## interstitial H near the interface of SiO2 on the polar faces of Al0.25Ga0.75N, 2.4 Å into the amorphous SiO2 from interface 1, the metal face, (0001), of Al0.25Ga0.75N against SiO2, bonded to 1 O at charge +1, bonded to 1 Al + 1 Si at charge -1
HISS results
remark: one site in one model; a metastable level in HSE06; the H stays a proton, with its electrons on the stack's own atoms; its depth differs with its charge; the same calculation in HSE06 missed its lab check
transition level above valence band of Al0.25Ga0.75N (0/-1): 2.21 eV

## interstitial H near the interface of Si3N4 with Al0.25Ga0.75N of either polarity, 2.0 Å from interface 2 toward the Al0.25Ga0.75N bulk, N-polar Al0.25Ga0.75N(000-1) in contact with Si3N4, +1 charge state bonded to 1 N, -1 charge state bonded to 3 Al
HSE06 results
remark: one site in one model; a metastable level; this method missed its lab check
transition level above valence band of Al0.25Ga0.75N (0/-1): 1.84 eV
transition level below conduction band of Al0.25Ga0.75N (0/-1): 1.88 eV
transition level above valence band of amorphous Si3N4 (0/-1): 1.38 eV
transition level below conduction band of amorphous Si3N4 (0/-1): 3.07 eV